DFT results

SiO2(101) (α-cristobalite, 4.9 single silanols/nm²), band of the O-H stretch of hydrogen-bonded OH bonded to Si (the higher in wavenumber of 2 such; one mode per cell) at the reacting site before the step In-O-H* + HfCl4 → In-O-HfCl3* + HCl (earlier: InMe3 binds at O-H and loses Me as CH4, then H2O replaces the grafted group's Me with OH, releasing CH4 (twice)), 1.6 nm² cell by DFT (PBEsol) (remark: such values missed their lab check in r2SCAN+rVV10) -> harmonic frequency 2979 cm⁻¹